According to HSE06, a substitutional Pt impurity neighboring a substitutional Sn impurity in Si (charge -1, spin 1/2, about C1 symmetry, nucleus: Pt with 3 Si at 2.31 Å and 1 Sn at 2.56 Å, part of the defect and with the most spin) (remark: transition-metal guests' couplings missed their lab check; sensitive to the k-mesh; much of the isotropic part may be the PAW potential's error; rough, as it's sensitive to the k-mesh; the orbital term is left out, and may be large) has a smallest-magnitude principal value of the ¹⁹⁵Pt hyperfine tensor of 309 MHz, an intermediate-magnitude principal value of the ¹⁹⁵Pt hyperfine tensor of -442 MHz, a largest-magnitude principal value of the ¹⁹⁵Pt hyperfine tensor of -615 MHz and a core-polarization term of ¹⁹⁵Pt A_iso of -117 MHz.